DFT results

1. V₆PtIn intermetallic in Pm3̄, #200: MS-PBEl formation energy -0.21 eV/atom